DFT results

Crystal	Case	Method	Remark	Complex binding energy for (Mg_Hf–Ti_Hf)⁴⁻ formed from Mg_Hf²⁻ + Ti_Hf²⁻ (energy cost of separating the pair) [eV]
monoclinic HfO2	Mg_Hf–Ti_Hf center	PBE0	Mg_Hf–Ti_Hf(-4) may not be converged	-0.69